According to DFT (PBE), orthorhombic Fe1 Hf1 Sb1 (Pmc2$_{1}$) has a heat of formation of -0.33 eV per atom.
According to DFT (PBE), cubic Ag1 F6 Fe1 K2 (Fm$\bar{3}$m) (remark: not the ground state) has a heat of formation of -2.24 eV per atom.
According to DFT (PBE), monoclinic Al2 Lu1 O6 Y1 (Pm) has a heat of formation of -3.26 eV per atom.
According to SevenNet-l3i5+D3(BJ) (machine-learned potential), Mg2Ga2O5 (P21/m) has a heat of formation of -2.28 eV per atom.
At the MACE-MPA-0 (machine-learned potential) level, tetragonal Co2 Cu1 (P4/mmm) shows a heat of formation of 0.76 eV per atom.
At the RPBE level, rhombohedral Ag1 Li1 O6 Ta2 (R32) (remark: doubtful: it includes the strain energy of another functional's geometry) shows a heat of formation of -2.25 eV per atom.
According to DFT (r2SCAN), tetragonal Mg2 O6 Ti1 Zr1 (I4/m) (remark: doubtful: it includes the strain energy of another functional's geometry) has a heat of formation of -3.02 eV per atom.
At the DFT (PBE) level, monoclinic Al3 B1 N4 (Pm) (remark: doubtful: it includes the strain energy of another functional's geometry) shows a heat of formation of -1.16 eV per atom.
According to DFT (r2SCAN), BiIn2GaO6 (R3) (remark: doubtful: it includes the strain energy of another functional's geometry) has a heat of formation of -1.67 eV per atom.
According to RPBE, tetragonal Nb1 Ta1 (P4/nmm) (P4/nmm order with 25% unlike pairs) (remark: doubtful: it includes the strain energy of another functional's geometry) has a heat of formation of 0.00 eV per atom.
According to PET-OMat-S (machine-learned potential), hexagonal C4 Cr1 Ti6 Zr1 (P$\bar{6}$m2) has a heat of formation of -0.56 eV per atom.
At the PET-OMat-S (machine-learned potential) level, rhombohedral As5 In7 P2 (R3m) shows a heat of formation of -0.23 eV per atom.